{"formula": "gas-phase ligand-exchange reaction SiH(CH₃)₃ + AlCl₃ → SiHCl(CH₃)₂ + Al(CH₃)Cl₂", "xc": "transition-state theory with Eckart tunneling on r²SCAN-D4//ωB97X-D3(BJ)", "remark": "not checked against measurements", "log₁₀ of the rate coefficient in cm³ molecule⁻¹ s⁻¹ at 100 °C in the high-pressure limit": -29.4, "log₁₀ of the rate coefficient in cm³ molecule⁻¹ s⁻¹ at 200 °C in the high-pressure limit": -26.3, "log₁₀ of the rate coefficient in cm³ molecule⁻¹ s⁻¹ at 300 °C in the high-pressure limit": -24.2, "log₁₀ of the rate coefficient in cm³ molecule⁻¹ s⁻¹ at 400 °C in the high-pressure limit": -22.8}
{"formula": "C on S's site beside C on S's site in the same plane in free-standing monolayer 2H-MoS2", "xc": "HSE", "lowest-energy charge state for a mid-gap Fermi level [e]": 0.00, "maximum stable charge state [e]": 0.00, "most negative stable charge state [e]": -1}